First-principles data

Calculations on oxygen interstitial close to the amorphous Hf₀.₅Zr₀.₅O₂/amorphous SiO₂ interface (located 4.0 Å from interface 1 within a-Hf₀.₅Zr₀.₅O₂, at q = +2 bonded to 3 Hf + 1 O, at q = -2 bonded to 1 Hf + 1 Si) with TASK (remark: one site in one model; a metastable level in HSE06; the glass itself may hold the carrier; includes a wider rearrangement of the stack; the defect moves or rebonds away from this site; not converged with the cell's size; its depth differs with its charge; the same calculation in HSE06 missed its lab check) yield an ε(0/-1) − E_VBM, a-Hf₀.₅Zr₀.₅O₂ of 0.73 eV.